r2SCAN+rVV10 predicts that an F atom (in F5Mo; bonded to Mo; one of 2 alike) of reacted MoF6 (split into F5MoO (with O from the slab, on In) and F (on In)) on bare (111) slab of bixbyite-phase In₂O₃ (coverage 0.56 per nm²) (remark: other products may be lower) has an interatomic distance between bonded F and Mo atoms of 1.83 angstrom and a Δz above the uppermost heavy atom of the adsorbate-free surface of 3.0 angstrom.